formula, symmetry, functional, remark, result
Pd5GaI2, I4/mmm, isotropic Eliashberg theory in PBEsol, -, Tc (isotropic Migdal–Eliashberg) 0.0 K
ilmenite-type sodium manganese trichloride, -, r2SCAN+U+rVV10, or more, electron effective mass in the heaviest direction 50 m_e; largest principal effective mass of holes 50 m_e
Y3H4Cl2, P-3m1, r2SCAN+rVV10, -, computed Eg 0.00 eV
AlTiTaO₆, P-42₁m, DFT-r2SCAN, -, E_form -3.22 eV/atom